crystal, theory, nearest-neighbour distance to As at the saddle point for the most facile hop [Å], vertical distance above the clean surface's outermost atom at the saddle of the minimum-barrier hop [Å], "q_Bader(TS), lowest-barrier hop [e]", adatom spin moment magnitude (Hirshfeld) at the lowest-barrier hopping saddle point [μ_B]
"Na/InAs(110) (single adatom, bare surface)", r2SCAN+rVV10, 2.91, 0.57, 0.86, 0.04